Nb4Mn4As7 (Fmm2) / GGA-PBE / magnetic moment 0.2 μB/atom